Calculated properties

formula & case & functional & remark & quadrupole coupling C_Q of ¹⁷O [MHz] & field-gradient asymmetry η \\
\hline
amorphous In-Ga-Zn oxide (In:Ga:Zn = 4:1:1) & O atom (bonded to 4 In; 3.23 Å from the defect) at interstitial H (charge -1; as a hydroxyl; nearest metals In at 2.5 Å, In at 2.7 Å, In at 2.8 Å, In at 3.2 Å and In at 3.3 Å) & r²SCAN & such values missed their lab check; a learned potential made the glass; metals trap two of the electrons, and in HSE06 such forms are almost never as stable as charge +1; includes a lasting rearrangement of the glass & -3.22 & 0.60 \\
amorphous Ga-Zn oxide (Ga:Zn = 1:2) & O atom (of a hydroxyl; neighbours Zn at 1.93 Å (which has 4 O), Zn at 1.97 Å (3 O); H at 0.971 Å; 0.97 Å from the defect) at interstitial H (charge -1; as a hydroxyl; nearest metals Zn at 2.4 Å, Zn at 2.5 Å, Zn at 2.6 Å, Zn at 2.6 Å and Ga at 3.2 Å) & r²SCAN & such values missed their lab check; a learned potential made the glass; metals trap two of the electrons, and in HSE06 such forms are almost never as stable as charge +1; includes a lasting rearrangement of the glass & -6.66 & 0.36 \\